DFT results

At the HSE06-D3(BJ)//r2SCAN+rVV10 level, Mo(CO)6 adsorbed on a full inhibitor layer of hexafluoroacetylacetone (enol) (bound by Hhfac + NH2* → C5HO2F6* + NH3; 1.7 per nm²) on amorphous Si3N4 with 4.3 NH2 and 4.3 NH per nm² (1.16 nm² cell) (remark: not checked against measurements; one patch of a glass that a learned potential made; the slab has a lower form) shows an energy of molecular adsorption, with negative values meaning bound of -0.41 eV.
According to rev-vdW-DF2//r2SCAN+rVV10, (cyclopentadienyl)tris(dimethylamido)hafnium adsorbed on a full inhibitor layer of hexafluoroacetylacetone (enol) (bound by Hhfac → C5HO2F6* + ½ H2; 2.0 per nm²) on bare (110) face of tungsten (supercell area of 1.48 nm²) (remark: not checked against measurements) has an energy of molecular adsorption, with negative values meaning bound of -0.82 eV.
According to optB88-vdW//r2SCAN+rVV10, tricarbonyl(trimethylenemethane)ruthenium adsorbed on a full inhibitor layer of benzaldehyde (bound by benzaldehyde → C7H5O* + ½ H2; 2.5 per nm²), less one molecule per cell, on bare (0001) face of ruthenium (supercell area of 1.57 nm²) (remark: not checked against measurements; it binds more strongly between the inhibitors) has an energy of molecular adsorption, with negative values meaning bound of -0.87 eV.
At the r2SCAN+rVV10 level, H2O adsorbed on a full inhibitor layer of trichloro(propyl)silane (bound by Si(nPr)Cl3 → SiC3H7Cl2* + Cl*; 2.0 per nm²) on bare (111) face of copper (supercell area of 1.48 nm²) (remark: this method missed its lab check on layers' densities and losses; includes a rearrangement of the surface) shows an energy of molecular adsorption, with negative values meaning bound of -0.40 eV.
According to rev-vdW-DF2//r2SCAN+rVV10, tricarbonyl(1,3-cyclohexadiene)ruthenium adsorbed on a full inhibitor layer of (dimethylamino)trimethylsilane (bound by SiMe3(NMe2) + H* → SiC3H9* + C2H7N; 2.8 per nm²), less one molecule per cell, on a-SiO2 with a surface OH coverage of 4.1 per nm² (supercell area of 1.45 nm²) (remark: not checked against measurements; one patch of a glass that a learned potential made; the slab has a lower form) has an energy of molecular adsorption, with negative values meaning bound of -0.57 eV.
According to r2SCAN+rVV10, pentanenitrile adsorbed on amorphous Al2O3 with 7.2 OH per nm² (1.11 nm² cell) (remark: not checked against measurements; one patch of a glass that a learned potential made; the slab has a lower form) has an energy of molecular adsorption, with negative values meaning bound of -1.17 eV.
According to rev-vdW-DF2//r2SCAN+rVV10, WCl5 adsorbed on a full inhibitor layer of butanethiol (bound by BuSH → C4H9S* + ½ H2; 5.6 per nm²), less one molecule per cell, on TiN(100) (clean surface) (supercell area of 1.78 nm²) (remark: not checked against measurements; its electronic state is in doubt; the reference layer relaxed to a lower form) has an energy of molecular adsorption, with negative values meaning bound of -0.69 eV.